First-principles data

crystal & space group & system & theory & remark & result \\
\hline
ringwoodite (dimagnesium silicate) & - & hafnium replacing magnesium, 1 out of 8 & HSE06 & - & cell parameter a 8.211 Å; ⟨d⟩ from the doped site to its 6 NNs 2.176 Å; atomic volume change ΔΩ/Ω0 5.694 % \\
intermetallic AgAl7 & Fm-3m & cadmium replacing silver, 1 out of 4 & PBEsol & doubtful & DOS near EF (about ±0.4 eV) 0.353 states/eV per atom \\
MnNi5 & P-62m & (10-10) surface, 3.7 Å film & PBEsol+DMFT & - & calculated E_gap 0.00 eV \\
barium aluminum germanide (Ba7Al4Ge9) & Fmm2 & neutral vacant germanium site (site 3 of 5), periodic cell with 40 atoms & r²SCAN & - & DOS near EF (about ±0.4 eV) 0.318 states/eV per atom \\